DFT results

At the transition-state theory on rev-vdW-DF2//r2SCAN+rVV10 level, the reaction O-H* + Mo(cht)(CO)3 → O-Mo(CO)3(cht·H)* (Mo(cht)(CO)3 = tricarbonyl(cycloheptatriene)molybdenum) at a full inhibitor layer of trimethoxy(propyl)silane (bound by Si(nPr)(OMe)3 + H* → SiC5H13O2* + CH4O; 2.8 per nm²), less one molecule per cell, on amorphous SiO$_{2}$ with 4.1 OH/nm² (1.45 nm² cell, gas at 10 Pa) (remark: not checked against measurements; an unconfirmed saddle; one patch of a glass that a learned potential made; the product can fall back, so it assumes a further step that takes 1 s; the slab has a lower form; with estimated vibrations) shows a log10 of the net rate per site in s⁻¹, ignoring competing reactions (150 °C) of -13.2, a log10 of the net rate per site in s⁻¹, ignoring competing reactions (250 °C) of -13.4 and a log10 of the net rate per site in s⁻¹, ignoring competing reactions (350 °C) of -13.5.
At the transition-state theory on ωB97M-V//r2SCAN+rVV10 level, the reaction C3H9OSi* + H2O → C3H10OSi + OH* at a full inhibitor layer of chlorotrimethylsilane (bound by SiMe3Cl + H* → SiC3H9* + HCl; 2.5 per nm²) on amorphous HfO$_{2}$ with 6.7 OH/nm² (1.19 nm² cell, gas at 10 Pa) (remark: r2SCAN+rVV10 missed its lab check on layers' densities and losses; one patch of a glass that a learned potential made) shows a log10 of the net rate per site in s⁻¹, ignoring competing reactions (150 °C) of -1.1, a log10 of the net rate per site in s⁻¹, ignoring competing reactions (250 °C) of -0.8, a log10 of the net rate per site in s⁻¹, ignoring competing reactions (350 °C) of -0.6 and a log10 of the net rate per site in s⁻¹, ignoring competing reactions (450 °C) of -0.4.
According to transition-state theory on optB88-vdW//r2SCAN+rVV10, the reaction O-H* + Ru(cymene)(chd) → O-Ru(cymene)(chd·H)* (Ru(cymene)(chd) = (1,3-cyclohexadiene)(p-cymene)ruthenium) on amorphous Al$_{2}$O$_{3}$ with 7.2 OH/nm² (1.11 nm² cell, gas at 10 Pa) (remark: r2SCAN+rVV10 missed its lab check on sticking probabilities; a lower path may exist; crowded by its periodic images; includes a surface proton's move; one patch of a glass that a learned potential made; the product can fall back, so it assumes a further step that takes 1 s; the saddle may be that of another motion; the slab has a lower form) has a log10 of the net rate per site in s⁻¹, ignoring competing reactions (150 °C) of -9.2, a log10 of the net rate per site in s⁻¹, ignoring competing reactions (250 °C) of -8.9, a log10 of the net rate per site in s⁻¹, ignoring competing reactions (350 °C) of -10.1 and a log10 of the net rate per site in s⁻¹, ignoring competing reactions (450 °C) of -10.9.
According to transition-state theory on r2SCAN+rVV10, the reaction Ru(chd)(CO)3 → Ru(chd)(CO)2* + CO* (Ru(chd)(CO)3 = tricarbonyl(1,3-cyclohexadiene)ruthenium) at a full inhibitor layer of acetylacetone (enol) (bound by Hacac → C5H7O2* + ½ H2; 2.5 per nm²) on bare Ru(0001) surface (1.57 nm² cell, gas at 10 Pa) (remark: not checked against measurements; from a constrained structure, not a true saddle; the inhibitors move aside, over an unknown barrier; the top may be a constrained point on the way into the layer; with estimated vibrations) has a log10 of the net rate per site in s⁻¹, ignoring competing reactions (150 °C) of -10.9, a log10 of the net rate per site in s⁻¹, ignoring competing reactions (250 °C) of -9.3 and a log10 of the net rate per site in s⁻¹, ignoring competing reactions (350 °C) of -8.1.
According to transition-state theory on r2SCAN+rVV10, the reaction RuO4 → RuO4* (in which the surface's Si-N bond parts) at a full inhibitor layer of 1,2,4-triazole (bound by triazole + NH2* → C2H2N3* + NH3; 3.4 per nm²) on amorphous Si3N4 with 4.3 NH2 and 4.3 NH per nm² (1.16 nm² cell, gas at 10 Pa) (remark: not checked against measurements; a structure isn't fully relaxed; from a constrained structure, not a true saddle; its edge-sharing tetrahedra may be unusually reactive; one patch of a glass that a learned potential made; the final products' energy is unknown; the slab has a lower form; with estimated vibrations) has a log10 of the net rate per site in s⁻¹, ignoring competing reactions (150 °C) of -31.5, a log10 of the net rate per site in s⁻¹, ignoring competing reactions (250 °C) of -25.4 and a log10 of the net rate per site in s⁻¹, ignoring competing reactions (350 °C) of -21.1.